| compound | symmetry | theory | theoretical energy band gap [eV] |
|---|---|---|---|
| LaLiO<sub>2</sub> | P6<sub>3</sub>/mmc | WC | 3.11 |